Q: What does transition-state theory on optB88-vdW//r2SCAN+rVV10 give for Mo(CO)6 adsorbed on a full inhibitor layer of CF3COOH (bound by CF3COOH + OH* → C2O2F3* + H2O; 3.4 per nm²) on amorphous SiO₂ with 4.1 OH per 100 Å² of surface (1.45 nm² supercell, gas pressure 10 Pa) (remark: not checked against measurements; one patch of a glass that a learned potential made; the slab has a lower form; with estimated vibrations)?
A: The log10 of the equilibrium fractional coverage by the intact molecule, ignoring reactions (250 °C) is -6.2.

Task: estimate the transition-state theory on rev-vdW-DF2//r2SCAN+rVV10 result for tetrakis(tert-butoxo)hafnium adsorbed on a full inhibitor layer of butanethiol (bound by BuSH → C4H9S* + ½ H2; 5.7 per nm²) on clean ruthenium (0001) surface (1.57 nm² supercell, gas pressure 10 Pa) (remark: not checked against measurements; with estimated vibrations).
Answer: log10 of the equilibrium fractional coverage by the intact molecule, ignoring reactions (250 °C) -11.6

Q: What does transition-state theory on optB88-vdW//r2SCAN+rVV10 give for tetrakis(dimethylamido)hafnium adsorbed on a full inhibitor layer of methanesulfonic acid (bound by MeSO3H → CH3SO3* + ½ H2; 5.4 per nm²) on clean copper (111) surface (1.48 nm² supercell, gas pressure 10 Pa) (remark: not checked against measurements; the reference layer relaxed to a lower form; with estimated vibrations)?
A: The log10 of the equilibrium fractional coverage by the intact molecule, ignoring reactions (250 °C) is -8.1.

Task: estimate the transition-state theory on r2SCAN+rVV10 result for tetrakis(dimethylamido)hafnium adsorbed on a full inhibitor layer of hexanethiol (bound by HexSH + OH* → C6H13S* + H2O; 4.2 per nm²) on amorphous HfO₂ with 6.7 OH per 100 Å² of surface (1.19 nm² supercell, gas pressure 10 Pa) (remark: not checked against measurements; one patch of a glass that a learned potential made; with estimated vibrations).
Answer: log10 of the equilibrium fractional coverage by the intact molecule, ignoring reactions (250 °C) -8.9

Q: What does transition-state theory on ωB97M-V//r2SCAN+rVV10 give for HfCl4 adsorbed on a full inhibitor layer of acetic acid (bound by AcOH + OH* → C2H3O2* + H2O; 5.4 per nm²), less one molecule per cell, on amorphous Al2O3 with 7.2 OH per nm² (1.11 nm² cell, gas at 10 Pa) (remark: not checked against measurements; one patch of a glass that a learned potential made; the reference layer relaxed to a lower form; the slab has a lower form; with estimated vibrations)?
A: The log10 of the equilibrium fractional coverage by the intact molecule, ignoring reactions (250 °C) is 0.0.

Task: estimate the transition-state theory on optB88-vdW//r2SCAN+rVV10 result for MoO2Cl2 adsorbed on a full inhibitor layer of pivalic acid (bound by tBuCOOH + NH2* → C5H9O2* + NH3; 3.4 per nm²), less one molecule per cell, on a-Si₃N₄ with 4.3 NH₂/nm² and 4.3 NH/nm² (1.16 nm² supercell, gas pressure 10 Pa) (remark: not checked against measurements; one patch of a glass that a learned potential made; the slab has a lower form; with estimated vibrations).
Answer: log10 of the equilibrium fractional coverage by the intact molecule, ignoring reactions (400 °C) -6.6

Q: What does transition-state theory on rev-vdW-DF2//r2SCAN+rVV10 give for MoO2Cl2 adsorbed on a full inhibitor layer of 1-hexyne (bound by BuCCH → C6H9* + ½ H2; 5.6 per nm²) on clean TiN (100) facet (1.78 nm² supercell, gas pressure 10 Pa) (remark: not checked against measurements; with estimated vibrations)?
A: The log10 of the equilibrium fractional coverage by the intact molecule, ignoring reactions (400 °C) is -10.1.

Task: estimate the transition-state theory on r2SCAN+rVV10 result for MoO2Cl2 adsorbed on a full inhibitor layer of 3-hexyne (bound by hexyne → C6H9* + ½ H2; 3.4 per nm²), less one molecule per cell, on clean tungsten (110) surface (1.48 nm² supercell, gas pressure 10 Pa) (remark: not checked against measurements; with estimated vibrations).
Answer: log10 of the equilibrium fractional coverage by the intact molecule, ignoring reactions (400 °C) 0.0

Task: estimate the transition-state theory on r2SCAN+rVV10 result for H2 adsorbed on a full inhibitor layer of 1,3-dimethylimidazol-2-ylidene (bound by IMe → C5H7N2* + ½ H2; 2.6 per nm²) on bare Mo(110) (1.54 nm² cell, gas at 10 Pa) (remark: this method missed its lab check on layers' densities and losses).
Answer: log10 of the equilibrium fractional coverage by the intact molecule, ignoring reactions (250 °C) -7.5

Task: estimate the transition-state theory on HSE06-D3(BJ)//r2SCAN+rVV10 result for tricarbonyl(trimethylenemethane)ruthenium adsorbed on Si(100)-(2×1):H with one H per dimer atom (1.18 nm² supercell, gas pressure 10 Pa) (remark: not checked against measurements).
Answer: log10 of the equilibrium fractional coverage by the intact molecule, ignoring reactions (250 °C) -9.1